MEAM (force field) run on L12 MnNi3, +2% axial strain along [001] at fixed cross-section finished: lowest q = 0 optical phonon frequency ν_opt (minus sign if imaginary) = 201.6 cm^-1
MS2 run on In4NAs3 in Amm2, on the lattice of In4NP3 finished: N(E) within ~0.2 eV of EF = 0.135 states/eV per atom